beta-LiGaO<sub>2</sub>
functional: revPBE
remark: doubtful: it includes the strain energy of another functional's geometry
ΔE<sub>f</sub>: -1.75 eV/atom

HfNb4C2N3 [R3m], +1.6% biaxial strain in the (0001) plane
functional: PBE
theoretical E<sub>gap</sub>: 0.00 eV

CdGa2O4 [R3m]
functional: MACE-MPA-0 (machine-learned potential)
ΔE<sub>f</sub>: -1.72 eV/atom
measured: CdGa2O4 (cubic): formation enthalpy -1355.6 kJ/mol, or -2.0071 eV/atom (298 K)

rhombohedral Cu1 Mg6 S7 [No. 166]
functional: MACE-MPA-0 (machine-learned potential)
remark: without LO-TO splitting
highest Γ-point phonon frequency: 393 cm⁻¹

Zr3Si3N8 [R3]
functional: PET-MAD-S 1.6 (machine-learned potential)
Hill shear modulus: 85.51 GPa
Young's modulus E in the Hill approximation: 219.2 GPa
stiffness matrix element C11: 281.2 GPa
stiffness matrix element C12: 107.8 GPa
stiffness matrix element C13: 90.66 GPa
stiffness matrix element C33: 371.2 GPa

tetragonal S2 Zr1 [No. 137]
functional: LDA
theoretical direct band gap: 0.752 eV

Na2PbSn [P63/mmc]
functional: PET-OMat-S (machine-learned potential)
stiffness matrix element C44: 5.38 GPa
Voigt-Reuss-Hill Poisson ratio ν<sub>VRH</sub>: 0.420

dolomite CaMgC2O6 [R-3], -3.6% biaxial strain in the (0001) plane
functional: r2SCAN+rVV10
theoretical direct band gap: 6.058 eV

trigonal ordered HfS<sub>1.2</sub>Se<sub>0.8</sub> [No. 164], P-3m1-ordered, unlike-pair fraction 40%
functional: PBE+D3(BJ)
crystallographic density D<sub>x</sub>: 6.858 g/cc
average distance from each atom to its closest neighbor: 2.575 Å
a: 3.650 Å
cell length c: 29.39 Å

PbTi2SiO8 [P3m1], at 1 GPa
functional: PBEsol
volume strain ε<sub>V</sub>: -1.051 %

trigonal ordered Sn<sub>0.25</sub>Ge<sub>0.75</sub> [No. 156], +2.4% [0001] uniaxial strain, lateral dimensions fixed
functional: GFN1-xTB (tight binding)
strain energy: 5.569 meV per atom
tension-positive uniaxial stress: 2.533 GPa

monoclinic ordered In<sub>0.75</sub>Ga<sub>0.25</sub>N [No. 6]
functional: PET-MAD-S 1.6 (machine-learned potential)
ΔE<sub>f</sub>: -0.23 eV/atom